Calculated properties

When ScHfRhPt [F-43m, no. 216] is calculated with r²SCAN, the interband ε2 (3 eV) is 6.7 and the interband ε2 (5 eV) is 13. We ran r²SCAN on BaRu2Al9 [P6/mmm] and found that its interband ε2 (0.5 eV) is 39, its interband ε2 (0.75 eV) is 26, its interband ε2 (1 eV) is 22, its interband ε2 (1.25 eV) is 13, its interband ε2 (1.5 eV) is 12 and its interband ε2 (2 eV) is 22. When L21 Co2TiAl is calculated with r²SCAN, the interband ε2 (3 eV) is 24 and the interband ε2 (5 eV) is 7.5. When AgSn3Se4 [Cmmm, no. 65] is calculated with r2SCAN+rVV10, the interband ε2 (3 eV) is 18 and the interband ε2 (5 eV) is 5.7.